DFT results

Within LAK with a full core hole on r2SCAN geometries, an O atom (neighbours Ga at 1.95 Å (which has 5 O), Zn at 2.06 Å (4 O), In at 2.12 Å (5 O), In at 2.29 Å (5 O); 1.58 Å from the defect) at an O vacancy (charge +2; the missing O was bonded to 1 In, 1 Ga and 2 Zn; nearest metals Ga at 2.0 Å, Zn at 2.1 Å, Zn at 2.2 Å, In at 2.4 Å and Ga at 3.5 Å) in amorphous InGaZnO4 (1 eV broadening, energy scale calibrated to ZnO's measured peak) (remark: such values missed their lab check; a learned potential made the glass) is found to have an E<sub>peak</sub> (O K-edge XAS, peak 5 of 5) of 545.0 eV.